Compound; Space group; Method; Result
hexagonal CoIn3La3Sn2; P-62m; r²SCAN; DOS at EF with SOC 0.32 per eV per atom
hexagonal Ga3Hf3Ni2Rh; P-62m; r²SCAN; "CIELAB lightness 77; CIELAB red-green coordinate a* -2; b* (CIELAB color) -3; CIELAB chroma C* 4"
cubic BaK4O12U3; Im-3m; r²SCAN; "stiffness coefficient c11 214 GPa; stiffness coefficient c12 42.5 GPa; stiffness coefficient c44 16.7 GPa"
tetragonal Al3Cu2Fe; P4/mmm; r²SCAN; "stiffness coefficient c11 216 GPa; stiffness coefficient c12 100 GPa; stiffness coefficient c13 96.6 GPa; stiffness coefficient c33 197 GPa; stiffness coefficient c44 121 GPa; stiffness coefficient c66 133 GPa"
tetragonal Co2PdV2; P4/mbm; r²SCAN; formation energy -0.10 eV atom⁻¹
rhombohedral AuF6Ni; R-3; r²SCAN+U; "band gap pressure coefficient -13.1 meV/GPa; calculated ∂Eg/∂(ln V) 0.48 eV; calculated direct-gap volume deformation potential aV 0.58 eV; fractional change in magnetic moment per fractional change in volume -0.08; bulk modulus B 36.9 GPa"
tetragonal LaMnSi; P4/nmm; r²SCAN; "CIELAB lightness 75; CIELAB red-green coordinate a* -1; b* (CIELAB color) 2; CIELAB chroma C* 2"
monoclinic Br8K2PuSn; P2/m; r²SCAN+U; "average partial charge on potassium by Bader partitioning 0.85 e; average partial charge on plutonium by Bader partitioning 1.97 e; average partial charge on tin by Bader partitioning 1.46 e; average partial charge on bromine by Bader partitioning -0.64 e"
orthorhombic Al5MgY6; Cmmm; r²SCAN; "spectral reflectance R(λ) at 450 nm 58 %; spectral reflectance R(λ) at 550 nm 61 %; spectral reflectance R(λ) at 633 nm 61 %; spectral reflectance R(λ) at 650 nm 62 %"
monoclinic AuCl4Rh; C2/c; HSE; calculated bandgap energy 3.14 eV
Sr2TeF2; I4/mmm; r²SCAN; compression modulus 51 GPa
monoclinic C6H8Mn3O10P2; P21/c; r²SCAN+rVV10; "3d orbital population per Mn atom (occupied states) 5.2; normalized first moment of the occupied Mn 3d projected density of states about the VBM -2.23 eV; 1s orbital population per H atom (occupied states) 0.6; normalized first moment of the occupied H 1s projected density of states about the VBM -6.16 eV; 2p orbital population per C atom (occupied states) 2.6; normalized first moment of the occupied C 2p projected density of states about the VBM -6.40 eV"